| compound | space group | system | method | remark | result |
|---|---|---|---|---|---|
| F4MgZn | No. 65 | neutral missing magnesium atom (v_{Mg}), biaxial ε∥ = -2% on (001) ≡ {001}_tet, 24 atoms/cell | PBE | - | computed ε(lowest unoccupied) − ε(highest occupied) 0.000 eV |
| carborundum (SiC) | No. 156 | boron on the carbon site (B_{C}) (site 3 of 5), 20% B substitution | TPSS | - | computed ε(lowest unoccupied) − ε(highest occupied) 0.000 eV |
| Ga3AlS6 | R3 | Pb substituting for Ga (site 2 of 3), 1 in 9 | HSE06+D3(BJ) | - | computed ε(lowest unoccupied) − ε(highest occupied) 0.100 eV; largest single-site spin moment (m_max) 0.169 μ_B |
| Sn2SSe | R-3m | - | PBE | doubtful: the k-points may have missed a band edge, or a crossing of bands | computed ε(lowest unoccupied) − ε(highest occupied) 0.018 eV |
| As5Ga6P | No. 156 | beryllium on the gallium site (Be_{Ga}) (site 4 of 6), 1-in-18 replacement | PBEsol | - | computed ε(lowest unoccupied) − ε(highest occupied) 0.000 eV |
| Al2GaInN4 | No. 8 | neutral missing gallium atom (v_{Ga}) (site 2 of 2), supercell of 32 atoms | PBE0 | - | computed ε(lowest unoccupied) − ε(highest occupied) 1.057 eV; net spin magnetic moment per cell 3 μ_B; largest single-site spin moment (m_max) 0.567 μ_B |
| GaAlNP | P3m1 | Sn substituting for Ga, 1 in 9 | PBE | - | computed ε(lowest unoccupied) − ε(highest occupied) 0.000 eV |
| Al2Ga3InSb6 | No. 8 | - | PBEsol+D3 | - | computed ε(lowest unoccupied) − ε(highest occupied) 0.068 eV |
| niobium monophosphide (NbP) | No. 109 | - | LDA | - | computed ε(lowest unoccupied) − ε(highest occupied) 0.085 eV |
| CdO8W2Zn | No. 3 | nitrogen on the oxygen site (N_{O}) (site 2 of 4), 12.5% N substitution | HSE06@PBE | - | computed ε(lowest unoccupied) − ε(highest occupied) 2.226 eV; net spin magnetic moment per cell 1 μ_B; largest single-site spin moment (m_max) 0.270 μ_B |
| N8Si3Zr3 | No. 146 | neutral missing nitrogen atom (v_{N}) (next to 2 Si), supercell of 28 atoms | HSE06@PBE | - | computed ε(lowest unoccupied) − ε(highest occupied) 0.870 eV; net spin magnetic moment per cell 1 μ_B; largest single-site spin moment (m_max) 0.101 μ_B |
| BiIn2SbTe6 | - | two-dimensional (2D) nanosheet | revTPSS | - | computed ε(lowest unoccupied) − ε(highest occupied) 0.136 eV |